First-principles data

(100) ordered ZnS₀.₂Se₀.₄Te₀.₄ surface (I4̄m2), 4.1 Å thick film by r2SCAN -> calculated direct band gap 2.192 eV
(0001) AgYSSe surface (R3̄m), 10.9 Å thick film by HISS -> calculated electronic band gap 2.91 eV
(112̄0) ordered Cd₀.₂Zn₀.₈Se₀.₂Te₀.₈ surface (R3m), 8.6 Å thick film by PBEsol+D3(BJ) -> CBM depth below vacuum 3.77 eV
Zn₇Ti₂Sc₄ (R3m) by PBEsol -> D_calc 5.620 g/cc, average nearest-neighbor distance 2.695 Å, lattice parameter a 5.118 Å, c-axis length 28.65 Å, average distance from Sc to its 14 nearest neighbors 3.049 Å, average distance from Ti to its 14 nearest neighbors 3.054 Å
Co₇Zr₄Ge₆ (Im3̄m), Ga replacing Co (6-fold site), 1-in-14 replacement by rMS-RPBEl -> average DOS within approximately ±0.4 eV of the Fermi level 0.657 states/eV per atom
(100) Hg₃SnSe₄ surface (I4̄2m), 9.4 Å thick film by HSE06 (remark: doubtful: it includes the strain energy of another functional's geometry) -> surface energy γ 0.26 J m-2
AlIrLa (Pnma) by PBEsol (remark: without LO-TO splitting) -> highest-frequency Γ mode without LO–TO splitting 287 cm-1
Al₄Mo₂NbTi₃ (P1) by MS-B86bl (remark: doubtful: it includes the strain energy of another functional's geometry) -> formation energy -0.27 eV/atom